Al5P3Te3 (Cc), V on Al's site
functional: derived from HSE06, and from the study of a defect (r2SCAN, against HSE06's band edges)
absolute energy offset of the vanadium acceptor level from the closer of the valence and conduction band edges: 0.23 eV

Al<sub>14</sub>P<sub>8</sub>Te<sub>9</sub> (P2<sub>1</sub>, #4), vanadium incorporated on the Al sublattice
functional: derived from HSE06, and from the study of a defect (r2SCAN, against HSE06's band edges)
absolute energy offset of the vanadium acceptor level from the closer of the valence and conduction band edges: 0.45 eV